Relaxed structures from a DFT study of interstitial O near the interface of HfO2/SiO2 on Si(110)

They can include metastable forms and reference structures, such as a clean host or a free molecule. Learned potentials proposed many of the starting structures, and made any amorphous part.

A periodic cell (H4Hf34O131Si122, charge +1, net moment 1 μB), relaxed in HSE06:
291
Lattice="10.8885 0 0 0 11.549 0 -0.6497 0.8591 35.8661" pbc="T T T"
Si 2.351 5.85 0.156
Si 7.981 5.994 0.245
Si 6.67 7.971 0.231
Si 2.487 9.856 0.214
Si 6.723 3.956 0.339
Si 1.127 7.905 0.306
Si 7.865 10.029 0.32
Si 2.546 2.129 0.448
Si 1.188 0.223 0.534
Si 6.455 0.37 0.503
Si 8.063 2.037 0.487
Si 1.06 3.93 0.483
Si 3.879 5.965 2.065
Si 5.241 7.92 2.135
Si 5.299 4.064 2.25
Si 9.298 5.984 2.233
Si 3.813 9.794 2.186
Si 10.693 7.912 2.278
Si 9.296 9.849 2.252
Si 5.112 0.181 2.362
Si 10.741 0.159 2.437
Si 9.401 2.082 2.381
Si 3.887 2.173 2.362
Si 10.649 4.046 2.384
Si 2.568 5.984 4.106
Si 7.9 6.03 4.113
Si 6.541 7.927 4.106
Si 6.563 0.147 4.192
Si 7.878 2.071 4.159
Si 1.183 4.086 4.225
Si 6.61 4.069 4.188
Si 1.164 7.89 4.199
Si 2.549 9.785 4.19
Si 7.968 9.802 4.193
Si 1.225 0.179 4.29
Si 2.517 2.149 4.265
Si 10.459 4.064 5.909
Si 9.246 2.071 6.046
Si 9.238 6.047 6.007
Si 5.273 0.194 6.145
Si 10.704 0.2 6.139
Si 5.285 4.054 6.127
Si 3.906 5.971 6.09
Si 5.272 7.881 6.088
Si 10.721 7.872 6.132
Si 3.922 9.813 6.123
Si 9.354 9.808 6.128
Si 3.924 2.139 6.157
O 0.169 4.056 7.419
Si 1.219 0.215 8.02
Si 8.021 5.958 8.019
Si 6.628 7.876 8.018
Si 6.653 0.211 8.061
Si 2.651 2.092 8.131
Si 8.034 2.136 8.083
Si 6.646 4.051 8.05
Si 2.656 5.993 8.119
Si 1.224 7.886 8.052
Si 2.567 9.816 8.054
Si 7.987 9.8 8.055
Si 1.407 4.05 8.467
Si 9.464 5.977 9.895
Si -0.17 11.72 9.873
Si 9.447 2.145 10.019
Si 5.346 4.022 10.015
Si -0.111 7.906 9.976
Si 5.294 7.897 9.963
Si 3.917 9.825 10.018
Si 9.369 9.814 9.969
Si 5.314 11.724 9.989
Si 3.959 2.113 10.071
Si 3.976 5.953 10.076
Si -0.084 4.065 10.277
Si 6.893 4.029 11.802
Si 8.135 5.993 11.789
Si 6.749 7.891 11.781
Si 1.14 11.731 11.76
Si 2.407 2.151 11.875
Si 1.264 7.867 11.889
Si 6.708 11.754 11.862
Si 8.138 2.044 11.981
Si 2.588 5.937 12.026
Si 2.552 9.831 11.97
Si 8.089 9.816 11.952
Si 1.088 4.068 12.286
Si 5.417 4.091 13.536
Si 5.195 0.417 13.611
Si 3.877 2.338 13.616
Si 5.435 8 13.686
Si -0.105 11.715 13.713
Si 4.11 6.015 13.824
Si 9.315 5.983 13.802
Si -0.045 7.77 13.807
Si 4.121 9.916 13.755
Si 9.528 9.686 13.861
Si 9.234 1.896 14.125
Si 10.476 3.978 14.209
O 1.256 11.886 14.67
H 5.891 0.687 14.87
H 8.307 6.19 14.879
O 6.401 8.349 14.953
O 3.344 2.781 15.135
O 5.676 3.965 15.196
O 0.859 7.781 15.203
O 3.555 5.47 15.298
O 8.784 9.333 15.287
O 8.258 1.474 15.398
O 3.887 9.677 15.37
O 0.262 4.222 15.702
Si 4.157 4.03 15.864
Si 7.306 9.236 15.953
O 6.88 10.797 16.105
Si 1.282 11.536 16.24
O 0.467 10.144 16.343
Si 7.644 0.587 16.645
Si 0.944 8.617 16.578
Si 3.469 9.899 16.9
O 2.733 11.343 16.901
O 0.534 1.137 17.022
Si -0.13 4.493 17.238
O 2.439 8.674 17.188
O 4.09 3.919 17.442
O 9.404 5.374 17.366
O 7.207 8.496 17.358
O 6.56 1.421 17.532
O 8.821 11.653 17.639
O -0.036 8.044 17.692
O 1.059 5.255 18.018
O 10.425 3.147 18.05
O 4.543 9.92 18.102
Si 0.499 1.918 18.413
O 7.062 5.901 18.642
Si 8.648 5.762 18.72
O 1.952 2.315 19.012
Si 6.534 1.811 19.119
O 9 7.335 19.163
Hf 6.867 7.945 19.202
Si 10.495 8.009 19.249
O 7.32 3.179 19.345
Hf 3.67 3.72 19.366
Hf 9.137 11.135 19.507
O -0.082 1.002 19.645
Si 1.259 5.548 19.622
O 4.788 7.918 19.672
Si 4.248 9.494 19.666
O 5.027 2.062 19.754
O 2.844 5.575 19.839
O 7.74 9.631 19.887
O 7.285 0.622 19.972
O 0.604 6.993 19.996
O 10.395 9.448 19.976
O 9.003 4.993 20.097
O 2.76 9.821 20.137
O 0.582 4.377 20.491
O 5.03 4.791 20.513
Hf 7.005 4.558 20.736
O 5.268 10.135 20.733
O 6.715 6.732 21.014
Hf 1.627 1.46 21.083
O 3.016 2.951 21.135
Hf 4.497 6.652 21.432
O 9.052 11.296 21.537
Hf 6.934 10.778 21.619
O 3.188 12.036 21.811
Hf 10.102 4.666 21.941
Hf 4.603 2.109 21.997
O 3.1 7.976 22.026
O 0.735 11.205 21.996
O 6.402 3.066 22.067
O 9.556 7.461 22.108
Hf 10.008 9.443 22.248
Hf 2.498 10.003 22.153
O 8.083 5.039 22.525
O 7.805 9.221 22.605
O 5.665 12.011 22.636
O 9.453 2.89 22.717
O 1.02 2.166 22.822
O 3.405 5.587 22.797
Hf 7.746 7.133 22.819
O 0.525 5.558 22.998
O 0.961 8.79 22.953
O 5.617 7.401 23.105
Hf 10.145 0.888 23.246
Hf 1.789 6.985 23.46
O 3.762 2.901 23.725
Hf 7.58 2.904 23.763
O 3.791 10.02 23.768
O 8.231 0.975 23.873
O 9.806 10.503 23.903
O 5.98 4.683 24.458
Hf 4.016 4.848 24.538
Hf 4.889 8.491 24.629
O 6.286 10.125 24.635
Hf 4.967 11.675 24.585
Hf 1.914 2.307 24.74
O 6.055 1.867 24.81
O 8.334 6.715 24.756
O 3.341 7.115 24.836
O 0.199 1.168 25.012
O 3.13 0.782 25.257
O 2.092 4.286 25.271
O 0.695 6.809 25.363
Hf 8.277 10.532 25.416
O 7.949 3.516 25.659
Hf 7.146 5.444 26.02
O 5.865 7.086 26.005
O 9.682 9.191 25.993
Hf 9.799 7.319 26.119
O 8.899 12.023 26.468
O 4.508 9.232 26.597
O 5.244 11.806 26.642
O 3.893 5.419 26.658
Hf 6.439 2.345 26.752
Hf 1.753 5.683 26.81
O 1.602 2.059 26.885
Hf -0.097 12.081 27.049
O 7.362 9.865 27.09
O 4.405 2.567 27.207
O 8.583 6.134 27.331
Hf 3.247 0.804 27.412
O 6.23 4.274 27.415
O 1.732 10.842 27.372
Hf 4.455 7.343 27.464
O 0.142 4.68 27.574
O 2.443 7.55 27.606
Hf 5.711 10.213 27.922
O -0.125 7.416 27.983
Hf 1.114 9.045 28.263
Hf 4.396 4.193 28.423
O 6.822 1.616 28.517
O -0.424 1.766 28.483
O 2.456 4.565 28.478
O -0.498 10.465 28.476
Hf 1.036 3.055 28.695
O 5.329 8.512 28.944
Hf 9.765 5.676 28.981
O 4.898 6.07 29.034
O 4.28 11.44 29.017
O 2.627 1.839 29.266
O 8.246 4.632 29.737
O 8.048 11.297 29.689
Si 9.517 10.651 29.837
Si 7.305 1.157 29.974
O 0.182 4.335 30.139
O 1.741 8.969 30.068
O 4.677 3.298 30.316
O 9.234 9.18 30.338
Hf 4.095 1.144 30.586
O 8.323 2.202 30.635
O 9.724 6.747 30.648
Hf 5.347 7.232 30.636
O 6.019 0.911 30.911
O -0.457 11.487 30.869
O 7.212 7.572 31.023
Si 8.158 3.751 31.075
Si 8.773 7.913 31.193
O 3.978 8.398 31.394
Si 2.386 8.494 31.487
O 0.413 2.318 31.668
Si 0.034 3.899 31.707
Si 5.181 4.054 31.71
O 4.825 5.599 31.709
O 6.775 3.905 31.888
O 1.776 7.051 31.902
Si -0.234 0.896 32.129
O 9.374 4.087 32.117
O 3.27 11.788 32.125
O 1.079 4.671 32.667
O 8.971 8.341 32.744
O 1.971 9.518 32.654
O 4.404 3.112 32.808
O 9.258 1.091 32.918
Si 2.259 11.03 33.126
O 0.837 11.788 33.13
Si 1.269 6.208 33.165
O -0.19 6.644 33.681
Si 9.542 7.677 34.069
Si 4.324 3.059 34.429
Si 8.914 1.149 34.479
O 2.253 6.42 34.464
O 2.724 10.927 34.694
O 8.373 6.87 34.846
O 8.078 2.483 34.886
O 2.785 3.066 34.924
O 5.079 4.405 34.948
H 5.127 8.809 34.902
O 8.137 11.328 34.888
O 5 1.69 34.988
O 10.181 8.824 35.02
O -0.579 1.28 35.242
H -0.516 4.603 35.201

A periodic cell (H8Hf68O261Si244), relaxed in HSE06:
581
Lattice="10.8885 11.549 0 -10.8885 11.549 0 -0.6497 0.8591 35.8661" pbc="T T T"
Si 2.383 5.854 0.178
Si -4.206 7.978 0.247
Si 2.521 9.848 0.242
Si -8.375 9.869 0.238
Si 2.372 17.404 0.174
Si -2.897 6.001 0.254
Si 1.152 7.903 0.322
Si 6.705 7.968 0.266
Si -3.006 10.034 0.335
Si 7.891 10.033 0.335
Si 6.736 15.508 0.34
Si -2.877 17.541 0.296
Si 1.153 19.459 0.32
Si -4.134 15.507 0.369
Si 1.093 3.933 0.502
Si -9.678 11.782 0.547
Si -4.4 11.928 0.53
Si 6.473 11.917 0.509
Si -2.791 13.593 0.528
Si 8.076 13.59 0.494
Si -8.309 13.683 0.477
Si 2.561 13.679 0.455
Si 1.087 15.488 0.536
Si 1.216 11.763 0.559
Si 3.917 5.96 2.088
Si 3.896 17.516 2.074
Si -1.58 5.985 2.239
Si -5.636 7.927 2.15
Si 5.298 7.901 2.186
Si -7.039 9.816 2.21
Si 3.857 9.774 2.211
Si 5.31 15.615 2.249
Si -0.184 7.915 2.284
Si -1.574 9.851 2.262
Si -5.548 15.614 2.285
Si -1.558 17.525 2.284
Si -0.179 19.465 2.288
Si -1.573 21.399 2.266
Si -0.136 0.167 2.444
Si -1.477 2.085 2.387
Si -0.23 4.051 2.387
Si 5.131 11.73 2.367
Si -5.722 11.754 2.403
Si -1.456 13.643 2.426
Si -6.968 13.726 2.39
Si 3.902 13.717 2.361
Si -0.131 11.714 2.454
Si -0.202 15.601 2.451
Si -2.982 6.034 4.117
Si 2.579 5.987 4.117
Si -4.337 7.929 4.118
Si 2.579 17.536 4.112
Si 1.191 4.088 4.228
Si 1.177 7.888 4.205
Si 6.612 7.888 4.163
Si -8.331 9.794 4.199
Si -2.907 9.805 4.203
Si 2.559 9.787 4.198
Si 7.983 9.806 4.206
Si -4.256 11.733 4.242
Si 6.577 11.695 4.199
Si 7.885 13.626 4.164
Si -4.232 15.618 4.231
Si 6.617 15.618 4.191
Si -2.887 17.541 4.215
Si 1.179 19.441 4.21
Si -9.653 11.732 4.298
Si 1.239 11.727 4.305
Si -8.362 13.705 4.277
Si -2.911 13.665 4.261
Si 2.531 13.701 4.263
Si 1.201 15.635 4.307
Si -0.427 4.067 5.907
Si -1.647 6.045 6.013
Si -1.637 2.072 6.052
Si 3.915 5.97 6.102
Si -5.613 7.89 6.095
Si -0.161 7.87 6.137
Si 5.277 7.886 6.098
Si -6.958 9.814 6.127
Si -1.531 9.798 6.137
Si 3.931 9.807 6.126
Si -5.614 11.748 6.148
Si 5.275 11.745 6.142
Si 10.708 11.757 6.145
Si 3.928 13.681 6.147
Si -5.598 15.609 6.141
Si 5.276 15.609 6.121
Si -1.531 17.534 6.14
Si 3.908 17.527 6.087
Si -0.155 19.444 6.149
Si -1.531 21.364 6.139
Si -0.174 11.734 6.159
Si -6.956 13.69 6.166
Si -1.524 13.673 6.177
Si -0.17 15.613 6.218
O 0.178 4.059 7.412
Si -2.877 5.963 8.018
Si -4.264 7.873 8.024
Si 6.614 7.89 8.03
Si 1.227 11.736 8.023
Si -9.667 11.766 8.026
Si 6.639 15.599 8.043
Si -2.896 17.532 8.045
Si 2.657 5.994 8.124
Si 1.226 7.878 8.059
Si -8.314 9.836 8.058
Si -2.91 9.8 8.058
Si 2.574 9.807 8.056
Si 7.978 9.813 8.059
Si -4.252 11.747 8.064
Si 6.646 11.765 8.056
Si -8.239 13.648 8.136
Si -2.884 13.674 8.107
Si 2.572 13.676 8.066
Si 8.023 13.695 8.08
Si -4.244 15.598 8.068
Si 1.211 15.598 8.134
Si 2.578 17.515 8.059
Si 1.231 19.457 8.055
Si 1.409 4.05 8.47
Si -1.434 5.97 9.893
Si -5.636 7.882 9.941
Si -0.184 11.722 9.864
Si -1.463 17.547 9.901
Si -0.18 23.284 9.87
Si -1.447 2.144 10.008
Si -0.127 7.907 9.97
Si 5.282 7.905 9.973
Si -6.974 9.825 10.022
Si -1.525 9.806 9.966
Si 3.913 9.823 10.02
Si -5.586 11.73 9.998
Si 5.27 11.753 9.961
Si -1.474 13.667 10.011
Si 3.897 13.685 10.011
Si -5.553 15.575 10.023
Si 5.313 15.576 9.99
Si 3.919 17.479 10.021
Si -0.131 19.47 9.963
Si -1.526 21.371 9.967
Si 3.973 5.951 10.084
Si -6.937 13.662 10.078
Si -0.154 15.619 10.066
Si -0.096 4.074 10.263
Si 1.131 11.728 11.748
Si -2.785 5.993 11.772
Si -4.177 7.871 11.768
Si 6.735 7.893 11.79
Si -9.752 11.732 11.754
Si 6.674 11.771 11.835
Si 2.376 13.715 11.843
Si -4.005 15.572 11.811
Si 6.863 15.571 11.786
Si -2.782 17.552 11.794
Si 1.257 7.862 11.88
Si -2.833 9.807 11.933
Si 8.053 9.838 11.933
Si -4.186 11.751 11.863
Si -8.493 13.709 11.885
Si 1.25 19.415 11.872
Si 2.573 5.946 12.023
Si -8.36 9.84 11.961
Si 2.53 9.841 11.961
Si -2.763 13.601 11.979
Si 8.115 13.606 11.959
Si 2.551 17.487 11.978
Si 1.038 15.615 12.12
Si 1.081 4.065 12.27
Si 5.383 15.649 13.513
Si -5.487 15.651 13.536
Si -5.708 11.968 13.606
Si 5.164 11.981 13.59
Si -7.012 13.883 13.616
Si 3.849 13.89 13.587
Si -5.495 8.002 13.67
Si 5.405 8.013 13.681
Si -6.782 9.916 13.734
Si 4.108 9.921 13.733
Si -0.124 11.703 13.696
Si -0.125 23.266 13.697
Si -1.597 5.98 13.785
Si 4.107 6.011 13.817
Si -0.069 7.77 13.783
Si -1.386 9.675 13.834
Si -1.593 17.543 13.797
Si 4.081 17.552 13.787
Si -0.071 19.335 13.779
Si -1.387 21.245 13.833
Si -1.664 1.899 14.1
Si -1.655 13.44 14.109
Si -0.438 15.536 14.141
Si -0.43 3.983 14.187
O 1.237 11.849 14.667
O -9.654 11.872 14.67
H 5.895 12.227 14.834
H -2.597 6.198 14.867
H -4.993 12.2 14.86
H -2.587 17.752 14.886
O -4.529 8.336 14.955
O 6.365 8.348 14.968
O -7.554 14.329 15.141
O 3.307 14.331 15.114
O 0.832 7.782 15.191
O -5.22 15.509 15.203
O 5.645 15.506 15.181
O 0.834 19.355 15.184
O 3.547 5.477 15.304
O -2.133 9.327 15.269
O 3.521 17.022 15.277
O -2.13 20.896 15.27
O -7.033 9.704 15.36
O 3.856 9.707 15.358
O -2.632 13.019 15.396
O 8.254 13.026 15.393
O 0.247 15.777 15.649
O 0.243 4.217 15.694
Si 4.123 15.581 15.83
Si -3.607 9.225 15.93
Si 7.287 9.242 15.936
Si -6.742 15.583 15.853
O -4.023 10.785 16.121
O 6.86 10.8 16.117
Si -9.631 11.539 16.237
Si 1.256 11.522 16.235
O 0.434 10.137 16.371
O 0.434 21.705 16.375
Si 0.926 8.608 16.565
Si -3.257 12.133 16.627
Si 7.632 12.143 16.626
Si 0.922 20.175 16.562
Si -7.445 9.906 16.886
Si 3.446 9.899 16.885
O -8.187 11.347 16.92
O 2.697 11.336 16.925
O -10.372 12.7 17.015
O 0.512 12.682 17.011
Si -0.14 4.492 17.224
O 2.423 8.666 17.175
Si -0.134 16.044 17.185
O 2.416 20.228 17.179
O -3.695 8.486 17.347
O -1.491 16.923 17.349
O -1.492 5.376 17.368
O 7.207 8.504 17.353
O -6.809 15.473 17.441
O 4.061 15.47 17.419
O -4.338 12.967 17.525
O 6.554 12.979 17.525
O -2.084 11.656 17.639
O 8.803 11.661 17.639
O -0.041 8.021 17.689
O -0.05 19.582 17.679
O 1.051 5.249 18.016
O -0.465 14.705 18.02
O 1.05 16.801 17.988
O -0.475 3.156 18.06
O -6.366 9.916 18.091
O 4.526 9.912 18.09
Si 0.485 1.923 18.407
Si 0.486 13.473 18.392
O -3.832 17.441 18.639
Si -2.247 5.76 18.719
O -3.834 5.892 18.65
Si -2.244 17.304 18.704
O -8.949 13.865 19.012
O 1.941 13.863 18.998
Si -4.362 13.357 19.106
Si 6.531 13.36 19.108
O -1.901 7.335 19.163
Hf -4.03 7.946 19.18
Si -0.401 8.004 19.24
O -1.899 18.878 19.156
Hf -4.025 19.491 19.178
Si -0.402 19.552 19.233
O -3.577 14.723 19.34
O 7.318 14.724 19.349
Hf -7.23 15.268 19.349
Hf 3.661 15.267 19.334
Hf -1.757 11.138 19.493
Hf 9.13 11.134 19.492
O -0.091 1.003 19.643
Si 1.248 5.545 19.617
Si -6.656 9.49 19.65
Si 4.236 9.489 19.649
O -0.096 12.565 19.636
Si 1.247 17.088 19.591
O -6.11 7.915 19.666
O 4.784 7.914 19.667
O -5.869 13.609 19.749
O 5.022 13.613 19.745
O 2.834 5.574 19.84
O 2.832 17.116 19.817
O -3.16 9.63 19.877
O 7.729 9.627 19.884
O 0.589 6.987 19.999
O -0.503 9.444 19.969
O -3.612 12.171 19.967
O 7.276 12.169 19.966
O 0.591 18.531 19.981
O -0.504 20.989 19.967
O -1.892 4.996 20.1
O -8.143 9.811 20.134
O 2.747 9.807 20.13
O -1.892 16.538 20.085
O 0.575 4.375 20.494
O 0.573 15.919 20.472
O -5.867 16.336 20.506
O 5.02 16.338 20.501
Hf -3.894 4.56 20.728
O -5.638 10.135 20.72
O 5.25 10.137 20.721
Hf -3.891 16.107 20.723
O -4.188 6.731 21.014
O -4.184 18.276 21.01
Hf -9.269 13.01 21.073
Hf 1.617 13.015 21.064
O -7.88 14.497 21.132
O 3.006 14.5 21.119
Hf 4.491 6.648 21.417
Hf 4.492 18.198 21.417
O -1.846 11.293 21.53
O 9.043 11.293 21.53
Hf -3.966 10.772 21.597
Hf 6.922 10.772 21.6
O -7.708 12.032 21.801
O 3.177 12.036 21.792
Hf -0.795 4.669 21.937
Hf -0.791 16.21 21.922
O 3.095 7.974 22.025
O -10.16 11.203 21.991
O 0.727 11.205 21.985
Hf -6.29 13.653 21.98
Hf 4.594 13.657 21.974
O 3.093 19.521 22.023
O -1.343 7.457 22.109
Hf -8.398 10 22.144
Hf 2.489 10.002 22.139
O -4.493 14.615 22.061
O 6.391 14.617 22.064
O -1.342 19.009 22.102
Hf -0.892 9.44 22.235
Hf -0.892 20.99 22.235
O -2.817 5.037 22.525
O -2.809 16.584 22.516
O -3.095 9.219 22.596
O -5.227 12.007 22.628
O 5.659 12.012 22.625
O -3.094 20.768 22.599
O -1.441 2.89 22.712
O -1.441 14.435 22.702
O 1.014 2.162 22.82
O 3.399 5.586 22.793
Hf -3.155 7.131 22.814
O 1.014 13.713 22.814
O 3.4 17.133 22.789
Hf -3.152 18.678 22.809
O 0.952 8.789 22.942
O 0.952 20.335 22.943
O 0.517 5.56 22.997
O 0.518 17.104 22.983
O -5.282 7.399 23.104
O 5.609 7.4 23.1
Hf -0.748 12.434 23.233
Hf 10.139 12.433 23.238
Hf 1.782 18.53 23.448
Hf 1.784 6.985 23.452
O -7.13 14.445 23.719
O 3.757 14.446 23.714
O -7.104 10.018 23.763
O 3.783 10.022 23.758
Hf -3.312 14.453 23.753
Hf 7.574 14.453 23.756
O -1.09 10.5 23.894
O -2.657 12.527 23.877
O 8.229 12.526 23.876
O -1.089 22.049 23.895
O -4.914 16.232 24.452
O 5.974 16.23 24.457
Hf -6.878 16.39 24.529
Hf 4.01 16.393 24.528
Hf -6.01 8.49 24.624
Hf 4.879 8.492 24.618
O -4.61 10.122 24.633
O 6.276 10.126 24.63
Hf -5.924 11.675 24.577
Hf 4.96 11.678 24.573
Hf -8.978 13.849 24.734
Hf 1.908 13.852 24.73
O -2.559 18.26 24.749
O -2.561 6.715 24.754
O 3.332 7.116 24.834
O -4.836 13.416 24.803
O 6.052 13.415 24.808
O 3.332 18.66 24.831
O -10.691 12.708 25.007
O 0.194 12.712 25.004
O 2.087 4.28 25.265
O -7.76 12.328 25.254
O 3.123 12.331 25.25
O 2.089 15.831 25.264
O 0.689 6.807 25.363
Hf -2.615 10.535 25.407
Hf 8.271 10.535 25.407
O 0.689 18.353 25.357
O -2.944 3.516 25.653
O -2.944 15.067 25.65
Hf -3.747 5.442 26.017
O -5.029 7.085 26.003
O -1.212 9.192 25.987
Hf -3.748 16.994 26.012
O -5.028 18.636 25.997
O -1.22 20.736 25.985
Hf -1.094 7.32 26.116
Hf -1.094 18.866 26.114
O -1.992 12.021 26.466
O 8.901 12.018 26.464
O -6.387 9.229 26.596
O 4.498 9.229 26.588
O -5.646 11.805 26.637
O 5.231 11.804 26.632
O 3.891 5.414 26.652
Hf -4.452 13.895 26.745
Hf 6.436 13.891 26.749
O 3.892 16.964 26.653
Hf 1.752 5.678 26.802
Hf 1.752 17.229 26.802
O -9.288 13.604 26.883
O 1.598 13.608 26.881
Hf -10.985 12.076 27.046
Hf -0.1 12.08 27.044
O -3.531 9.865 27.081
O 7.353 9.873 27.083
O -6.485 14.115 27.206
O 4.405 14.114 27.208
O -2.308 6.131 27.328
O -2.309 17.681 27.325
O -9.157 10.838 27.372
O 1.729 10.84 27.369
Hf -7.642 12.352 27.41
Hf 3.242 12.354 27.408
O -4.662 15.824 27.41
O 6.23 15.819 27.416
Hf -6.435 7.34 27.463
Hf 4.449 7.34 27.455
O 0.143 4.681 27.572
O 2.437 7.545 27.604
O 0.142 16.231 27.57
O 2.44 19.093 27.604
Hf -5.18 10.21 27.918
Hf 5.699 10.213 27.912
O -0.135 7.422 27.982
O -0.132 18.97 27.979
Hf 1.111 9.044 28.265
Hf 1.114 20.591 28.269
Hf -6.492 15.739 28.426
Hf 4.394 15.74 28.424
O -0.425 1.767 28.476
O 2.456 4.56 28.472
O -0.498 10.467 28.478
O 6.83 13.145 28.504
O -4.065 13.176 28.512
O -0.428 13.317 28.475
O 2.455 16.11 28.472
O -0.497 22.009 28.481
Hf 1.035 3.054 28.697
Hf 1.033 14.604 28.696
O -5.554 8.507 28.94
O 5.324 8.51 28.932
Hf -1.123 5.679 28.982
O -6.607 11.44 29.014
O 4.275 11.44 29.012
Hf -1.125 17.228 28.98
O -5.992 17.618 29.028
O 4.898 17.616 29.032
O -8.261 13.386 29.264
O 2.624 13.387 29.264
O -2.64 4.632 29.734
O -2.845 11.299 29.676
O 8.06 11.291 29.7
O -2.639 16.175 29.73
Si -1.377 10.652 29.837
Si -1.357 22.203 29.851
Si -3.582 12.709 29.967
Si 7.31 12.699 29.968
O 0.184 4.34 30.135
O 1.737 8.964 30.068
O 0.185 15.892 30.133
O 1.745 20.51 30.071
O -1.666 9.18 30.332
O -6.217 14.849 30.325
O 4.679 14.845 30.315
O -1.621 20.739 30.379
O -1.165 6.751 30.644
Hf -5.536 7.228 30.639
Hf 5.35 7.235 30.631
Hf -6.792 12.692 30.588
Hf 4.095 12.692 30.588
O -2.561 13.748 30.632
O 8.322 13.751 30.627
O -1.171 18.297 30.643
O -0.472 11.49 30.873
O -4.868 12.461 30.903
O 6.02 12.455 30.899
O -0.439 23.055 30.864
O -3.673 7.57 31.034
O -3.674 19.142 31.004
Si -2.727 3.749 31.073
Si -2.725 15.298 31.072
Si -2.111 7.916 31.201
Si -2.111 19.464 31.209
O -6.905 8.395 31.388
O 3.98 8.401 31.38
Si 2.388 8.493 31.489
Si 2.391 20.04 31.494
O 0.414 13.869 31.646
O 0.423 2.326 31.662
Si 0.042 3.905 31.708
Si 0.042 15.451 31.704
Si -5.702 15.604 31.72
Si 5.184 15.597 31.713
O 4.827 17.144 31.704
O -6.051 17.152 31.704
O 1.784 7.051 31.906
O -4.106 15.455 31.881
O 6.779 15.454 31.882
O 1.783 18.598 31.91
O -1.509 4.087 32.11
O -7.604 11.786 32.126
O 3.284 11.781 32.124
Si -11.108 12.453 32.135
Si -0.232 12.451 32.131
O -1.507 15.638 32.109
O 1.09 4.674 32.662
O -1.899 8.349 32.745
O 1.979 9.521 32.652
O 1.092 16.216 32.66
O 1.985 21.071 32.654
O -6.467 14.672 32.829
O 4.41 14.654 32.808
O -1.934 19.86 32.767
O 9.274 12.645 32.924
O -1.616 12.66 32.933
Si -8.614 11.032 33.137
Si 2.27 11.031 33.134
O -10.033 11.793 33.124
O 0.853 11.794 33.112
Si 1.276 6.21 33.176
Si 1.276 17.751 33.176
O -0.191 6.636 33.668
O -0.19 18.175 33.67
Si -1.331 7.683 34.077
Si -1.328 19.218 34.093
Si 4.336 14.605 34.436
O 2.26 6.425 34.468
Si -1.946 12.694 34.505
Si 8.942 12.704 34.495
Si -6.534 14.618 34.456
O 2.257 17.965 34.47
O -8.151 10.933 34.699
O 2.731 10.928 34.697
O -2.507 6.887 34.847
H -5.743 8.82 34.912
H 5.154 8.79 34.941
O -2.743 11.331 34.889
O 8.175 11.331 34.904
O -2.752 14.039 34.933
O 8.099 14.035 34.892
O -8.074 14.623 34.944
O 2.796 14.613 34.921
O 5.097 15.953 34.939
O -2.476 18.418 34.9
O -0.668 8.822 35.014
O 5.017 13.236 34.986
O -5.853 13.25 35.007
O -5.774 15.965 34.965
O -0.658 20.376 35.004
O -0.538 1.298 35.233
H -0.46 4.609 35.201
O -0.534 12.775 35.242
H -0.519 16.176 35.275
